Simulation summary

Task: estimate the ωB97M-V/C-PCM//B3LYP-D4 result for the reaction of TiF3–OTi(OH)3 (model compound for TiO2) with HF and the H3O⁺ ion that cleaves the Ti–O linkage in water (explicit solvation by 3 extra waters, 1 molar etchant in preassociated form, bond from metal to entering group formed first) (remark: this method missed its lab check; the metal has fewer neighbors than in many solids, so may react far more easily than its film; the metal may hold too few waters; ωB97M-V's barriers on metals are below measured ones; forms with a further bridge, which can be much lower, were left out).
Answer: ΔG‡(25 °C, largest rise from reactants or any earlier minimum) 44.4 kJ/mol and log10 of the reaction rate per bond in 1/s from the Eyring equation at 25 °C with the preassociated etchant complex at 1 M 5.0

Q: What does PBE0-D3(BJ)/SMD//B3LYP-D4 give for wet-chemical scission of the organosilicate low-k model compound Si(CH3)3–OSiH3 at its Si–O bond by HF2⁻ plus NH4⁺ in aqueous medium (reactants plus 3 explicit H2O, preformed etchant complex conc. 1 M, direct non-adduct route) (remark: this method missed its lab check; the change with temperature is unreliable)?
A: The log10 of the reaction rate per bond in 1/s from the Eyring equation at 80 °C with the preassociated etchant complex at 1 M is -1.0.

Q: What does HISS give for F_O in amorphous In-Ga oxide (In:Ga = 1:1) (O site originally coordinated by three In at 2.05, 2.06 and 2.09 Å, Fermi level at the CBM, relative to ½F2 and ½O2) (remark: a learned potential made the glass; not checked against measurements; one site in one model; the ion has left its site, so it's more like an interstitial near a neutral vacancy)?
A: The formation energy at charge -1 is 0.26 eV.

Q: What does rev-vdW-DF2 give for the loss of one H atom from adsorbed CH3NHC to the Ir(111) surface, leaving CH3NC* and H* (remark: not checked against measurements)?
A: The reaction energy with each species adsorbed separately is 0.41 eV.

Task: estimate the RPBE result for Ge_Cu in copper [Fm-3m] (remark: the same calculation in PBEsol missed its lab check).
Answer: relaxation volume 3.8 Å3, rate of change of formation energy with (111) in-plane biaxial tensile strain -39 meV/% and dE_f/dε (uniaxial stress ∥ [100], tensile ε > 0) -6 meV/%

Task: estimate the r²SCAN on HSE06 geometries result for Sn on Si's site next to interstitial O in alpha-quartz SiO2 [P3221] (charge +2, spin 1, about C1 symmetry).
Answer: total net spin on oxygen atoms 1.98 electrons, total net spin on silicon atoms 0.02 electrons and total net spin on tin atoms 0.00 electrons

Task: estimate the r²SCAN-D4//rev-vdW-DF2 result for gaseous Al2(C5H10N)2H4 in the saturated vapor over solid Al2(C5H10N)2H4 (C5H10N has SMILES C1CC[N-]CC1) (molecular crystal, space group P21/c, 2 formula units per primitive cell) (remark: the same calculation in rev-vdW-DF2 missed its lab check on differences between like compounds; melting and decomposition are ignored; this method overstates metal-organics' vapor pressures, on average over tenfold; a very soft mode may overstate the entropy and pressure).
Answer: mole fraction at the temperature giving a vapor pressure of 1 Torr 1

Task: estimate the r2SCAN result for elemental tantalum [Im-3m] ([111] tensile deformation with full transverse and shear relaxation) (remark: the structure may change to another form before the highest stress; past the first instability in r2SCAN).
Answer: stored elastic energy at 22.5% elongation 315.3 meV per atom, stored elastic energy at 25% elongation 376.2 meV per atom, stored elastic energy at 27.5% elongation 440.9 meV per atom, stored elastic energy at 30% elongation 508.9 meV per atom, stored elastic energy at 32.5% elongation 578.8 meV per atom and stored elastic energy at 35% elongation 649.8 meV per atom